Computed values

| Crystal | Space group | Case | Functional | Ionization potential (IP) [eV] |
|---|---|---|---|---|
| La2CrO6 | C2/c | (001) facet, d_slab = 4.0 Å | BEEF-vdW | 5.75 |
| Mg2MnCl6 | - | two-dimensional crystal | PBEsol | 6.23 |
| SnGe4C | Cm | (010) surface, 3.8 Å film | LDA | 4.79 |
| AgCdAlTe3 | Cm | (010) facet, d_slab = 6.6 Å | PBEsol | 5.20 |
| CsZnAs | C2/m | (010) facet, d_slab = 6.3 Å | PBEsol | 3.60 |
| PtGeS | Pca2_1 | (100) facet, d_slab = 8.8 Å | HSE06 | 5.03 |
| VPt3S2Se6 | - | Rh_Pt (site 3 of 3) in a sheet, doped with 16.7% rhodium | HISS | 6.16 |
| GaAl3N3As | P3m1 | (11-20) facet, d_slab = 4.9 Å | r²SCAN+D3(BJ)-ATM | 5.01 |